Calculated properties

1. molybdenum (110) with 0.5 monolayer of adsorbed oxygen in threefold hollow sites, forming a (2×1) superstructure, one impact of a neutral 50 eV Ar atom, incident at 55° from the normal, on a line that passes 1.28 Å from O 1.1 Å above the top and 1.56 Å from Mo at the top, slab at 0 K: PBEsol on r2SCAN geometries (remark: not checked against measurements; one trajectory, not a mean) permanent energy change of the relaxed substrate and any sputtered or scattered species at rest, referenced to the unbombarded substrate and free projectile 2.20 eV